Task: estimate the LDA result for the (100) surface of SrCa4S5 in C2/m (11.6 Å film).
Answer: ionization potential (IP) 4.72 eV

Q: What does BEEF-vdW give for Bi₂NiTi₄ in I4/mcm?
A: The average DOS within approximately ±0.4 eV of the Fermi level is 1.144 states/eV per atom.

Q: What does HSE03 give for Ba₉Ge₄O in C2/m?
A: The calculated widest DOS gap near the Fermi level E_F is 0.324 eV and the calculated E_LUMO − E_HOMO is 0.324 eV.

Task: estimate the vdW-DF3-opt2 result for Ca₃InPt₈ in Cm.
Answer: average DOS within approximately ±0.4 eV of the Fermi level 0.460 states/eV per atom

Task: estimate the rev-vdW-DF2 result for a film with its surfaces parallel to the (110) planes of CuGaY₂ (t ≈ 7 Å, outermost Ga atoms replaced with In) (remark: doubtful).
Answer: average DOS within approximately ±0.2 eV of the Fermi level 0.671 states/eV per atom

Task: estimate the PBEsol result for a neutral Cu interstitial in AgCl₆Cs₂Ir in Fm-3m (30-atom cell, chemical potentials of the pure elements).
Answer: ΔE_f 1.54 eV

Task: estimate the HISS result for the (010) surface of Ni2AlP in P21/c (5.4 Å film) (remark: doubtful).
Answer: average DOS within approximately ±0.2 eV of the Fermi level 0.237 states/eV per atom

Task: estimate the HSE06 result for Fe₄Ge₃Si₅ in C2.
Answer: average volume per atom 14.9 A^3/atom

Task: estimate the r2SCAN+D3(BJ)-ATM result for In₃Pd₂ in P-3m1.
Answer: average DOS within approximately ±0.4 eV of the Fermi level 0.253 states/eV per atom

Task: estimate the HSE06 result for a (110) film of Ba5Mg4Ga (about 9 Å thick ({110} on the underlying cubic axes), with Ge for the outermost Ga).
Answer: average DOS within approximately ±0.2 eV of the Fermi level 0.813 states/eV per atom

Q: What does HSEsol give for the (100) surface of Mg₃SSe₂ in Immm (d_slab = 3.8 Å)?
A: The ionization potential (IP) is 6.19 eV.

Task: estimate the PBEsol+DMFT result for Fe2Co in P-6m2.
Answer: largest local d moment surviving at long times in the paramagnet 0.700 μB, maximum instantaneous local moment of a d shell 1.954 μB and mass enhancement m*/m 1.667

Task: estimate the r2SCAN result for a neutral Si vacancy (site 1 of 2) in GeSi5N8 in I-4 (28-atom cell) (remark: doubtful: the cell isn't fully relaxed).
Answer: net spin magnetization integrated over the cell 4 μB and max. atomic spin moment m_s 0.547 μB

Q: What does HSE06 give for Ga substituting for As in Ba3Ca3As2P4 in P-62m (1 in 6)?
A: The substitutional energy is 1.88 eV.

Task: estimate the vdW-DF result for the (001) surface of Ba4InO in I41/a (18.0 Å film).
Answer: average DOS within approximately ±0.2 eV of the Fermi level 0.998 states/eV per atom

Task: estimate the r2SCAN result for Al3BAs3P in Cm.
Answer: density ρ 3.640 g/cc, mean nearest-neighbor separation 2.234 Å, cell parameter a 12.63 Å, b 3.805 Å, lattice parameter c 6.686 Å and lattice angle β of the conventional cell 99.47 °